formula & symmetry & system & method & average electron effective mass [m_0] \\
\hline
C12H8O2S & C2/c & at 0.5 GPa & rVV10 & 3.34 \\
calcium scandate & Fd$\bar{3}$m & - & GGA-PBEsol & 0.84 \\